| Formula | Space group | Functional | Result |
|---|---|---|---|
| Ti3ZnN | P63/mmc | r2SCAN meta-GGA | Ti 3d PDOS at E<sub>F</sub> (states/eV/Ti atom) 0.45; Zn 3d PDOS at E<sub>F</sub> (states/eV/Zn atom) 0.012; N 2p PDOS at E<sub>F</sub> (states/eV/N atom) 0.028 |
| monoclinic Y<sub>2</sub>ScHfN<sub>4</sub> | P2/m | r2SCAN meta-GGA | Y 4d PDOS at E<sub>F</sub> (states/eV/Y atom) 0.23; Sc 3d PDOS at E<sub>F</sub> (states/eV/Sc atom) 0.20; Hf 5d PDOS at E<sub>F</sub> (states/eV/Hf atom) 0.25; N 2p PDOS at E<sub>F</sub> (states/eV/N atom) 0.051 |
| tetragonal ScHfPd<sub>2</sub> | P4/mmm | r2SCAN meta-GGA | Sc 3d PDOS at E<sub>F</sub> (states/eV/Sc atom) 0.80; Hf 5d PDOS at E<sub>F</sub> (states/eV/Hf atom) 1.19; Pd 4d PDOS at E<sub>F</sub> (states/eV/Pd atom) 0.25 |
| YCu8Zn3 | P3m1 | r2SCAN meta-GGA | Y 4d PDOS at E<sub>F</sub> (states/eV/Y atom) 0.98; Cu 3d PDOS at E<sub>F</sub> (states/eV/Cu atom) 0.096; Zn 3d PDOS at E<sub>F</sub> (states/eV/Zn atom) 0.008 |
| orthorhombic La<sub>3</sub>P<sub>2</sub>S | Immm | r²SCAN+rVV10 | La 5d PDOS at E<sub>F</sub> (states/eV/La atom) 0.42; La 4f PDOS at E<sub>F</sub> (states/eV/La atom) 0.064; P 3p PDOS at E<sub>F</sub> (states/eV/P atom) 0.071; S 3p PDOS at E<sub>F</sub> (states/eV/S atom) 0.039 |
| Ir2TaSi | Cmcm | r2SCAN meta-GGA | Ir 5d PDOS at E<sub>F</sub> (states/eV/Ir atom) 0.43; Ta 5d PDOS at E<sub>F</sub> (states/eV/Ta atom) 0.28; Si 3p PDOS at E<sub>F</sub> (states/eV/Si atom) 0.14 |
| orthorhombic Cr<sub>5</sub>Pt<sub>3</sub> | Cmmm | r2SCAN meta-GGA | Cr 3d PDOS at E<sub>F</sub> (states/eV/Cr atom) 0.50; Pt 5d PDOS at E<sub>F</sub> (states/eV/Pt atom) 0.24 |
| orthorhombic WIr<sub>2</sub> | Pnma | r2SCAN meta-GGA | W 5d PDOS at E<sub>F</sub> (states/eV/W atom) 0.22; Ir 5d PDOS at E<sub>F</sub> (states/eV/Ir atom) 0.21 |
| tetragonal PtAg<sub>3</sub>Au<sub>4</sub> | I4/mmm | r2SCAN meta-GGA | Pt 5d PDOS at E<sub>F</sub> (states/eV/Pt atom) 0.37; Ag 4d PDOS at E<sub>F</sub> (states/eV/Ag atom) 0.048; Au 5d PDOS at E<sub>F</sub> (states/eV/Au atom) 0.091 |
| tetragonal Y<sub>5</sub>RuRh<sub>4</sub> | P4/mmm | r2SCAN meta-GGA | Y 4d PDOS at E<sub>F</sub> (states/eV/Y atom) 0.27; Ru 4d PDOS at E<sub>F</sub> (states/eV/Ru atom) 0.28; Rh 4d PDOS at E<sub>F</sub> (states/eV/Rh atom) 0.30 |
| orthorhombic YbNiIn<sub>2</sub> | Cmcm | r2SCAN meta-GGA | Yb 5d PDOS at E<sub>F</sub> (states/eV/Yb atom) 0.41; Yb 4f PDOS at E<sub>F</sub> (states/eV/Yb atom) 1.64; Ni 3d PDOS at E<sub>F</sub> (states/eV/Ni atom) 0.41; In 5s PDOS at E<sub>F</sub> (states/eV/In atom) 0.042; In 5p PDOS at E<sub>F</sub> (states/eV/In atom) 0.39 |
| tetragonal NbRh<sub>2</sub>Al<sub>3</sub> | P4/mmm | r2SCAN meta-GGA | Nb 4d PDOS at E<sub>F</sub> (states/eV/Nb atom) 0.79; Rh 4d PDOS at E<sub>F</sub> (states/eV/Rh atom) 0.46; Al 3p PDOS at E<sub>F</sub> (states/eV/Al atom) 0.16 |
| orthorhombic Y<sub>3</sub>Rh<sub>4</sub>As<sub>4</sub> | Immm | r2SCAN meta-GGA | Y 4d PDOS at E<sub>F</sub> (states/eV/Y atom) 0.33; Rh 4d PDOS at E<sub>F</sub> (states/eV/Rh atom) 0.50; As 4s PDOS at E<sub>F</sub> (states/eV/As atom) 0.006; As 4p PDOS at E<sub>F</sub> (states/eV/As atom) 0.24 |
| hexagonal LaTaB<sub>4</sub> | P6/mmm | r2SCAN meta-GGA | La 5d PDOS at E<sub>F</sub> (states/eV/La atom) 0.30; La 4f PDOS at E<sub>F</sub> (states/eV/La atom) 0.094; Ta 5d PDOS at E<sub>F</sub> (states/eV/Ta atom) 0.25; B 2p PDOS at E<sub>F</sub> (states/eV/B atom) 0.045 |
| HfZr2NiRu2Al3 | Amm2 | r2SCAN meta-GGA | Hf 5d PDOS at E<sub>F</sub> (states/eV/Hf atom) 0.59; Zr 4d PDOS at E<sub>F</sub> (states/eV/Zr atom) 0.65; Ni 3d PDOS at E<sub>F</sub> (states/eV/Ni atom) 0.49; Ru 4d PDOS at E<sub>F</sub> (states/eV/Ru atom) 0.56; Al 3p PDOS at E<sub>F</sub> (states/eV/Al atom) 0.48 |
| tetragonal MgMn<sub>4</sub>Pd<sub>15</sub> | P4/mmm | r2SCAN meta-GGA | Mn 3d PDOS at E<sub>F</sub> (states/eV/Mn atom) 0.20; Pd 4d PDOS at E<sub>F</sub> (states/eV/Pd atom) 0.87 |
| Ta3Be2 | P4/mbm | r2SCAN meta-GGA | Ta 5d PDOS at E<sub>F</sub> (states/eV/Ta atom) 0.90 |
| tetragonal MgNiAu<sub>2</sub> | P4/mmm | r2SCAN meta-GGA | Ni 3d PDOS at E<sub>F</sub> (states/eV/Ni atom) 0.34; Au 5d PDOS at E<sub>F</sub> (states/eV/Au atom) 0.056 |
| Zr2CoPt3Si4 | P-4m2 | r2SCAN meta-GGA | Zr 4d PDOS at E<sub>F</sub> (states/eV/Zr atom) 0.25; Co 3d PDOS at E<sub>F</sub> (states/eV/Co atom) 0.22; Pt 5d PDOS at E<sub>F</sub> (states/eV/Pt atom) 0.066; Si 3p PDOS at E<sub>F</sub> (states/eV/Si atom) 0.087 |
| monoclinic ordered SnTe<sub>0.5</sub>Se<sub>0.25</sub>S<sub>0.25</sub> | P2/m | r²SCAN+rVV10 | Sn 5s PDOS at E<sub>F</sub> (states/eV/Sn atom) 0.001; Sn 5p PDOS at E<sub>F</sub> (states/eV/Sn atom) 0.005; Te 5s PDOS at E<sub>F</sub> (states/eV/Te atom) 0.001; Te 5p PDOS at E<sub>F</sub> (states/eV/Te atom) 0.001; Se 4p PDOS at E<sub>F</sub> (states/eV/Se atom) 0.001; S 3p PDOS at E<sub>F</sub> (states/eV/S atom) 0.001 |
| orthorhombic Ta<sub>4</sub>W<sub>3</sub>Ir | Pmmm | r2SCAN meta-GGA | Ta 5d PDOS at E<sub>F</sub> (states/eV/Ta atom) 0.31; W 5d PDOS at E<sub>F</sub> (states/eV/W atom) 0.55; Ir 5d PDOS at E<sub>F</sub> (states/eV/Ir atom) 0.44 |
| tetragonal FePd<sub>9</sub>Cu<sub>2</sub> | P4/mmm | r2SCAN meta-GGA | Fe 3d PDOS at E<sub>F</sub> (states/eV/Fe atom) 0.67; Pd 4d PDOS at E<sub>F</sub> (states/eV/Pd atom) 0.98; Cu 3d PDOS at E<sub>F</sub> (states/eV/Cu atom) 0.16 |
| Ta2Ni3Si | R-3m | r2SCAN meta-GGA | Ta 5d PDOS at E<sub>F</sub> (states/eV/Ta atom) 0.63; Ni 3d PDOS at E<sub>F</sub> (states/eV/Ni atom) 0.38; Si 3p PDOS at E<sub>F</sub> (states/eV/Si atom) 0.18 |
| hexagonal Zr<sub>3</sub>Cu<sub>2</sub>Zn<sub>3</sub> | P-62m | r2SCAN meta-GGA | Zr 4d PDOS at E<sub>F</sub> (states/eV/Zr atom) 1.76; Cu 3d PDOS at E<sub>F</sub> (states/eV/Cu atom) 0.28; Zn 3d PDOS at E<sub>F</sub> (states/eV/Zn atom) 0.021 |